Simulation summary

trigonal Cu7Si2 (P-3m1) by DFT-PBEsol => energy of formation -0.07 eV per atom
orthorhombic Cd2Al (Immm) by DFT-HSE06 => calculated band gap 0.00 eV
hexagonal UHg2 (P6/mmm) by DFT-PBEsol => energy of formation 0.09 eV per atom [experiment: formation enthalpy -3.9 kcal/mol]
PdPtCu4Zn6 (I4/mmm) by PET-OMat-S (machine-learned potential) (remark: without LO-TO splitting) => top optical phonon 210 cm⁻¹